Calculated properties

bare β-Ga2O3(010), reaction Ga* + BF3(g) → [1 B in Ga's place]* + GaF3(g) at a top Ga atom (originally bonded to 3 O), 1.37 nm² cell
functional: ωB97M-V//r2SCAN+rVV10
remark: not checked against measurements; the surface is metastable, as it has a lower form
reaction energy for the conversion step: 0.63 eV

ruthenium (space group P6₃/mmc), [1̄21̄0] step on the (101̄0) surface, vicinal surface: (303̄1), unreconstructed, step height: one layer, terrace width: 12.7 Å, terrace termination: short d12, edge termination: lowest PBEsol energy, min. CN: 8 (Ru)
functional: r2SCAN+rVV10 on rescaled PBEsol geometries
remark: such dipoles came out smaller than the few measured ones
step dipole moment per repeat unit (positive when it reduces the work function): -0.036 D

gas-phase reaction CrO2(OiPr)2 → CrO2(OH)(OiPr) + propene
functional: r2SCAN-D4//PBE0-D3(BJ)
remark: not checked against measurements
ΔH‡ (298 K), one step: 198.4 kJ mol⁻¹

amorphous In-Ga-Zn oxide (In:Ga:Zn = 5:1:6), Zn atom (neighbours O at 1.97, 2.00 and 2.07 Å; nearest metal Zn at 2.86 Å; 1.85 Å from the defect) at an O vacancy (charge +1; the missing O was bonded to 4 Zn; nearest metals Zn at 1.8 Å, Zn at 1.8 Å, Zn at 1.9 Å, Zn at 2.1 Å and Ga at 3.4 Å)
functional: LAK on r2SCAN geometries
remark: a learned potential made the glass; it may ionize in a larger cell; this form is never the stable one in HSE06
local s spin magnetization inside the PAW sphere: 0.018 electrons
atomic p spin population (PAW sphere): 0.019 electrons
d-projected spin population within the atomic PAW sphere: 0.014 electrons

gaseous GeF(OH)2, name: fluorodihydroxogermanium
functional: binary-encounter-Bethe (BEB) theory on Hartree-Fock orbitals with an ωB97M-V threshold
remark: not checked against measurements
total electron-impact ionization cross section at 10 eV: 0.0200 Å²
total electron-impact ionization cross section at 12 eV: 0.154 Å²
total electron-impact ionization cross section at 15 eV: 0.392 Å²
total electron-impact ionization cross section at 20 eV: 1.47 Å²
total electron-impact ionization cross section at 30 eV: 3.70 Å²
total electron-impact ionization cross section at 50 eV: 5.91 Å²

Al(CH₃)ClI adspecies on the Al termination of Al₃Ta(110)
functional: RPBE//rev-vdW-DF2
remark: the same calculation in rev-vdW-DF2 missed its lab check
ΔE_ads (negative for stable adsorption): -1.18 eV
formation energy with Al(s), CH₄(g), HCl(g), HI(g) and H₂(g) as reference species: -2.50 eV

gaseous Mo(OAc)2, name: bis(acetato)molybdenum
functional: ωB97X-D3(BJ)
center-to-ligand Mo-O separation: 2.157 angstrom
θ_min(O–Mo–O): 61 °
largest ∠O–Mo–O: 180 °

La-doped polar orthorhombic (Pca2_1) HfO₂ with La on 6.25% of cation sites, compensating vacancies on 1.56% and uncompensated vacancies on 3.12% of the O sites, σ = 0, single SQS configuration, Hf₃₀La₂O₆₁
functional: HSE
remark: not checked against measurements
εr^S (static, mean): 22.2
average ion-clamped dielectric constant ε∞: 4.75
static dielectric constant for E ∥ a (long axis), clamped cell: 19.2
εb at fixed strain (static): 23.5
static dielectric constant parallel to the polarization axis c at constant strain: 24.0

α-cristobalite SiO2(101) with 4.9 single silanols per nm², C atom (in C6H17N3Sn; bonded to 2 H and N) of the adsorbed product of the step O-Sn(NMe2)3* + H → O-Sn(NMe2)2(NMeCH2)* + H2 (earlier: Sn(NMe2)4 binds at O-H and loses NMe2 as HNMe2), coverage 0.61 per nm²
functional: r2SCAN ΔSCF on r2SCAN+rVV10 geometries
remark: not checked against measurements; the product may have lower forms; about the mean of a spin-split line
C 1s CLS w.r.t. C coordinated to 3 H and 1 N in a free Sn(NMe2)4 molecule: -0.54 eV
initial-state C 1s CLS (ref.: C bonded to 3 H and N in gas-phase Sn(NMe2)4): 0.62 eV
final-state (screening) part of the C 1s shift (relative to C bonded to 3 H and N in gaseous Sn(NMe2)4): -1.16 eV

Cl in place of one Sc atom 2.6 Å below the Sc-terminated ScSi(010) surface, axes c < a < b, Cl relaxes off the site
functional: r2SCAN+rVV10 on rescaled rev-vdW-DF2 geometries
remark: the same calculation in rev-vdW-DF2 missed its lab check on pure metals; run without spin, though it may be magnetic; a whole plane shifted sideways, so it may depend on the slab's size
energy to replace one scandium atom with chlorine, referred to gaseous HCl less half a molecule of H₂ and to solid scandium: 3.84 eV

β-Si₃N₄(0001) with 6.0 OH/nm² and 6.0 NH/nm², reaction Mo(CO)6 → Mo(CO)5* + CO, A = 1.50 nm² per cell
functional: rev-vdW-DF2//r2SCAN+rVV10
remark: not checked against measurements; the slab has a lower form
reaction energy from the separated reactants to the adsorbed products: 0.65 eV
net reaction energy with reactants and products at infinite separation: 0.70 eV
energy required to desorb the gaseous product: 0.06 eV

amorphous In-Ga oxide (In:Ga = 1:1), O atom (bonded to 3 Ga; 2.90 Å from the defect) at an O vacancy (charge 0; the missing O was bonded to 1 In and 2 Ga; nearest metals Ga at 1.7 Å, Ga at 1.7 Å, In at 2.5 Å, In at 2.9 Å and Ga at 3.2 Å)
functional: r²SCAN
remark: not checked against measurements; a learned potential made the glass; with the core hole its sign may differ
initial-state chemical shift of the O 1s binding energy from its mean in the defect-free film: 0.41 eV
initial-state O 1s core-level binding energy shift relative to the same atom in the defect-free structure: -0.12 eV

4H-silicon carbide, substitutional N impurity at the C site neighboring interstitial F, 4H polytype, charge +1, spin 1/2, on the quasi-cubic site of C, about Cs symmetry, nucleus: F with 2 Si at 1.63 to 2.00 Å, part of the defect, 1.95 Å from the atom with the most spin
functional: HSE
remark: this charge is never the stable one
spin density integrated over the atom's Voronoi cell: 0.082 electrons
integrated s spin density inside the atomic PAW sphere: 0.006 electrons
PAW-sphere p spin population of the atom: 0.071 electrons

reaction CoCp(CO)2* + H* → Co(CO)2* + CpH* on Co/Si-terminated CoSi2(110)
functional: r2SCAN+rVV10//rev-vdW-DF2
remark: this method puts whole depositions too far uphill
surface reaction energy ΔE, each adsorbate in its own cell: -0.86 eV

an O vacancy with added N near the interface of amorphous Al2O3 on amorphous In3GaZn2O8, 6.7 Å into the amorphous In3GaZn2O8 from interface 2
functional: HISS
remark: one site in one model; the glass itself may hold the carrier; includes a wider rearrangement of the stack; the same calculation in HSE06 missed its lab check
ε(+1/-1) − E_VBM, a-In₃GaZn₂O₈: 2.49 eV

gaseous Ta(NtBu)H3⁺, doublet, rearranged, cation of: (tert-butylimido)trihydridotantalum
functional: ωB97X-D3(BJ)
Ta-N internuclear distance: 1.866 angstrom
Ta-H distance (min.): 1.749 angstrom

Ge(100)-(2×1)-H phase with all dimers doubly occupied as H–Ge–Ge–H, cell's unreacted Ge-H bonds (4, held in place) around the step Ge-H* + Hf(NMe2)4 → Ge-Hf(NMe2)3* + HNMe2, in-plane cell area of 1.3 nm²
functional: PBEsol Born charges
remark: not checked against measurements; the product may have lower forms; rough, from few k-points
total stretching-mode intensity IIR after the reaction step (surface-normal field): 67 km/mol

t-phase Hf₀.₅Zr₀.₅O₂ (P42/nmc) with 12.5% La (cation-site basis) and 3.12% compensating O vacancies (O-site basis), σ = 0, single SQS configuration, Hf₁₄Zr₁₄La₄O₆₂
functional: r²SCAN
remark: the same calculation in r2SCAN+rVV10 missed its lab check; the tetragonal cell is distorted, and is tetragonal only on average
εr^S (static, mean): 39.9
minimum principal static dielectric constant (clamped, constant strain): 30.1
middle principal static relative permittivity at fixed strain: 40.5
highest principal component of the static clamped-strain permittivity: 49.2

gas-phase dissociative ionization e⁻ + CuCl(vtms) → CuCl + SiMe3(vinyl)⁺ + 2 e⁻, vtms: vinyltrimethylsilane
functional: r2SCAN-D4//ωB97X-D3(BJ)
remark: not checked against measurements
thermochemical reaction threshold ΔE(0 K): 11.00 eV

wurtzite aluminum nitride, substitutional Sc impurity at the Al site
functional: DD-RSH-CAM
ZPL energy for electron capture by the +1 charge state: 6.05 eV
dFC (electron capture, initial charge state +1): 0.86 eV
mean phonon energy ħω for electron capture at q = +1: 75 meV
HR factor S, lower limit (e⁻ capture, charge state +1): 11.5
classical barrier height Eb for radiationless electron capture at defect charge +1: 7.83 eV
PL band maximum ħω_max for radiative capture of a CBM electron in charge state +1: 5.19 eV

InGaZnO₄ (amorphous, low density, 5.24 g/cm³), Zn atom (bonded to 4 O at 1.91 to 2.18 Å), quenched, defect-free, sample ID 3
functional: r²SCAN
remark: such values missed their lab check; a learned potential made the glass
C_Q(⁶⁷Zn): 27.3 MHz
EFG asymmetry parameter η: 0.83

gas-phase reaction MoOF4 + HOSiH2OSiH2OH → MoO(OSiH2OSiH2OH)F3 + HF, path: proton relay through the neighboring OH; second reactant: a molecular model of a pair of neighbouring silanols; surface modeled: silica
functional: transition-state theory with Eckart tunneling on PBE0-D3(BJ)//ωB97X-D3(BJ)
remark: not checked against measurements; the direct proton transfer may be lower; overstated, as the saddle lies below the reactants
base-10 logarithm of the limiting high-pressure rate constant k∞ in cm³ molecule⁻¹ s⁻¹ at 100 °C: -15.7
base-10 logarithm of the limiting high-pressure rate constant k∞ in cm³ molecule⁻¹ s⁻¹ at 200 °C: -15.9
base-10 logarithm of the limiting high-pressure rate constant k∞ in cm³ molecule⁻¹ s⁻¹ at 300 °C: -16.0
base-10 logarithm of the limiting high-pressure rate constant k∞ in cm³ molecule⁻¹ s⁻¹ at 400 °C: -16.1

anatase TiO2 with 2 La for Ti and 2 interstitial Li in 8 formula units, lowest arrangement found, stress-free, space group P-1
functional: r2SCAN+rVV10
remark: not checked against measurements; the anatase cell is partly reconstructed
calculated electronic band gap: 2.42 eV

H₃PO₄-mediated Si–O bond scission in the SiO₂ model cluster Si(OH)₂F-OSiH₃ in water, 3 additional explicit water molecules, 1 M etchant, associative mechanism
functional: PBE0-D3(BJ)/SMD//B3LYP-D4
remark: this method missed its lab check; the change with temperature is unreliable
log₁₀(k_TST/s⁻¹) per bond (80 °C, [etchant] = 1 M): 1.4
log₁₀(k_TST/s⁻¹) per bond (160 °C, [etchant] = 1 M): 1.5